Calculations on the etch step (*O)SiF3 + HF(g) → *OH + SiF4(g) (HF breaking the last Si-O back bond; once the site has reacted with 2 HF) on amorphous SiO2 with a free OH density of 1.4 nm⁻² (at the Si that starts bonded to F at 1.56, F at 1.57, F at 1.58 and O at 1.59 Å, whose 1.59 Å bond breaks, 1.45 nm² cell) with HSE06-D3(BJ)//r2SCAN+rVV10 (remark: r2SCAN+rVV10 missed its lab check on barriers; one patch of a glass that a learned potential made; one site of one small amorphous model; the surface is metastable, as it has a lower form) yield an activation energy from the adsorbed state of 1.18 eV, an energy of the transition state with respect to the infinitely separated reactants of 0.75 eV, an E(TS) − E(adsorbed products) of 0.89 eV and a largest forward energy span between any two states of the reaction profile, including desorption of 1.18 eV.
Calculations on the reaction PH3(g) + H* → PH2* + H2(g) (exchange with a surface group; the two bonds swap partners) at a surface Si atom on H-terminated Si(001)-(2×1) under −1.5% in-plane strain (2.29 nm² cell) with rev-vdW-DF2//r2SCAN+rVV10 (remark: not checked against measurements) yield an activation energy from the adsorbed state of 2.03 eV, an ETS − E(separated reactants) of 1.84 eV, a reverse activation barrier measured from the adsorbed final state of 2.19 eV and a maximum uphill energy along the full pathway through desorption, from any state to any later one of 2.03 eV.